Simulation summary

Crystal & System & Functional & Density of states within about 0.2 eV of the Fermi level [states/eV per atom] \\
\hline
α-MoSi2 & (001) face, 11.7 Å thick film & LDA & 0.339 \\